Simulation summary

## CaN₂Cl₂ (C2/m, monoclinic), (001) in-plane biaxial strain of +0.8%
r²SCAN+rVV10 results
volume per atom: 25.7 Å^3/atom

## FeAsTe (P21/c), -2% uniaxial strain along [010]
PBEsol results
volume per atom: 17.1 Å^3/atom

## ordered CdS₀.₅Se₀.₅ (P-4m2, tetragonal), (110) in-plane biaxial strain of +3%
r2SCAN results
volume per atom: 27.5 Å^3/atom

## CoPt4Ni (P4/mmm), +1.5% uniaxial strain along [100]
HISS results
volume per atom: 14.3 Å^3/atom